Calculated properties

| formula | symmetry | case | theory | result |
|---|---|---|---|---|
| GaB₃N₂As₂ | Pmm2 | pressurized to 2 GPa | DFT-LDA | volume 12.7 Å³ per atom |
| Au-In-Sn compound AuInSn₃ | Cc | +0.5% (100) biaxial strain | GGA-PBE | d_max from Au to its first coordination shell 2.959 Å; strain component in the direction normal to (100) -0.733 % |